When the point defect Si_Zr in monoclinic O₂Zr (charge 0, C1 symmetry, local vibrational mode: the 2nd highest of 3) is calculated with DFT-r2SCAN (remark: its lab check passed, but had no case like this; the structure may be metastable in r2SCAN), the harmonic wavenumber is 855 cm-1 and the harmonic wavenumber (³⁰Si in place of ²⁸Si at the defect's Si) is 850 cm-1. When the band of the N-H stretch of NH bonded to two Si (2 modes per cell) on Si₃N₄ (amorphous, surface NH₂: 4.3 nm⁻², surface NH: 4.3 nm⁻²) (cell area 1.2 nm²) is calculated with r2SCAN+rVV10 (remark: such values missed their lab check in r2SCAN+rVV10; one small patch, and a learned potential made the glass), the harmonic wavenumber (intensity-weighted mean) is 3554 cm-1, the anharmonic wavenumber (Morse estimate) is 3394 cm-1 and the harmonic wavenumber with D in place of H is 2600 cm-1. We ran ωB97X-D3(BJ) on gaseous TeH(SH)⁻ (doublet, anion of: hydrido(sulfanyl)tellurium) and found that its harmonic wavenumber (mode 1 of 6 in ascending order) is 177 cm-1, its harmonic wavenumber (mode 2 of 6 in ascending order) is 193 cm-1, its harmonic wavenumber (mode 3 of 6 in ascending order) is 333 cm-1, its harmonic wavenumber (mode 4 of 6 in ascending order) is 426 cm-1, its harmonic wavenumber (mode 5 of 6 in ascending order) is 2174 cm-1 and its harmonic wavenumber (mode 6 of 6 in ascending order) is 2752 cm-1. When the band of the Si-H stretch of SiH2 bonded to two O (2 modes per cell) at the reacting site after the step O-H* + O-SiH3* → (O)2SiH2* + H2 (earlier: SiH3(NiPr2) binds at O-H and loses NiPr2 as HNiPr2) on amorphous SiO2 with 4.1 OH per nm² (1.5 nm² cell) is calculated with r2SCAN+rVV10 (remark: such values missed their lab check in r2SCAN+rVV10; one small patch, and a learned potential made the glass; the product may have lower forms), the harmonic wavenumber (intensity-weighted mean) is 2290 cm-1, the anharmonic wavenumber (Morse estimate) is 2218 cm-1 and the harmonic wavenumber with D in place of H is 1647 cm-1. We ran DFT-r2SCAN on the Hᵢ–Si_Ga center in zinc-blende AsGa (charge 0, C3v symmetry, local vibrational mode: the 2nd highest of 3, a bend or wag of H across its bond to Si, 2-fold degenerate) and found that its harmonic wavenumber is 893 cm-1, its harmonic wavenumber (64-site cell, one k-point) is 907 cm-1 and its harmonic wavenumber (D in place of the defect's H) is 636 cm-1. When Ga on Si's site next to interstitial O in 4H-SiC [P63mc] (4H polytype, charge +1, Cs symmetry, local vibrational mode: the 2nd highest of 3, mostly of atoms other than the defect's O) is calculated with DFT-r2SCAN (remark: may lie within the host's longitudinal optical band), the harmonic wavenumber is 985 cm-1. When the band of the Si-H stretch of SiH2 bonded to two Si (the higher in wavenumber of 2 such; one mode per cell) at the reacting site before the step H* + H* → H2(g) (with both atoms from the first of two neighbouring top atoms that aren't dimerised (SiH-H and GeH-H); each site atom also has an outer H) on H-covered Si(001)-2×1 (2.4 nm² cell) is calculated with DFT-PBEsol, the harmonic wavenumber is 2120 cm-1. When the Hᵢ–S_O center in m-HfO₂ (charge +1, at a 3-fold site of O, C1 symmetry, local vibrational mode: the highest of 2, mainly a stretch of O-H) is calculated with HSE06 at r2SCAN's lattice, the harmonic wavenumber is 3615 cm-1. When the Hᵢ–Al_Ga center in GaInO₄Zn [P2/m] (Ga and Zn ordered in rows, charge +1, C1 but nearly Cs symmetry, local vibrational mode: the highest of 4, mainly a stretch of O-H) is calculated with RPBE at r2SCAN's lattice, the harmonic wavenumber is 3553 cm-1. When the band of the Ge-O stretch of OH bonded to Ge (4 modes per cell) on fully passivated Ge(100)-2×1 with one OH on each dimer atom along one side of the row and one H on each along the other (cell area 1.3 nm²) is calculated with DFT-PBEsol, the harmonic wavenumber (intensity-weighted mean) is 637 cm-1. When the band of the antisymmetric Al-F stretch of F bonded to two Al (mixed with the skeletal bend at Al bonded to three F and three O; the higher in wavenumber of 2 such; one mode per cell) on fluorinated α-Al2O3(0001), with 15.3 bridging F per nm² (cell area 1.4 nm²) is calculated with DFT-PBEsol (remark: such values missed their lab check in r2SCAN+rVV10), the harmonic wavenumber is 568 cm-1. When the S_P–C_P center in zinc-blende InP (charge 0, Cs symmetry, local vibrational mode: the 3rd highest of 3, mainly a stretch of In-C) is calculated with RPBE at r2SCAN's lattice, the harmonic wavenumber (64-site cell, one k-point) is 506 cm-1.